First-principles data

cubic Y2O3 in Ia-3, Si on Y's site, charge 0, spin 1/2, on the Y site with 6 O at a mean 2.28 Å, about C1 symmetry, nucleus: Y with 6 O at 2.20 to 2.65 Å, with the most spin; hybrid DFT (HSE06) (remark: hardly checked against measurements for such a metal; this charge is never the stable one; the orbital term is left out, and may be large; the isotropic part lacks core polarization); ⁸⁹Y principal hyperfine coupling constant (smallest in magnitude) -75.0 MHz; ⁸⁹Y hyperfine A-tensor eigenvalue of second-largest magnitude -76.2 MHz; largest-magnitude principal component of A(⁸⁹Y) -88.3 MHz
HZO (HfZrO4) in Pc, monoclinic, (Y_Zr + Y_Zr) complex, polar orthorhombic phase, Hf and Zr in alternate (001) planes, charge -1, spin 1/2, about C1 symmetry, nucleus: Y with 8 O at 2.15 to 3.05 Å, part of the defect, 2.4 Å from the atom with the most spin; hybrid DFT (HSE06) (remark: this charge is never the stable one; the isotropic part lacks core polarization); ⁸⁹Y principal hyperfine coupling constant (smallest in magnitude) 0.00 MHz; ⁸⁹Y hyperfine A-tensor eigenvalue of second-largest magnitude 1.71 MHz; largest-magnitude principal component of A(⁸⁹Y) 1.84 MHz